According to GFN1-xTB (tight binding), InGaAl2NP3 [Cm, #8] (remark: doubtful: it includes the strain energy of another functional's geometry) has an excess enthalpy over a mechanical mixture of P3m1 In2Al2NP3 and P3m1 Ga2Al2NP3 of -45.13 meV/atom.